DFT results

freestanding Hf0.5Zr0.5O2 membrane with (110) faces and 4 cation layers, derived from the centrosymmetric Pbcn polymorph, indices based on a 5.0 × 5.7 × 5.2 Å unit cell, layered Hf/Zr ordering, 3 adsorbed H2O per face, 39 Å² surface cell by PBEsol on r²SCAN+rVV10 geometries (remark: the same calculation in r2SCAN+rVV10 missed its lab check; it may have no barrier to the lower form; only metastable) → surface energy (mean of both faces, relative to the crystal and free H2O at 0 K) -0.35 J/m2, energy change from the bare film (per H2O taken up, negative if favorable) -1.439 eV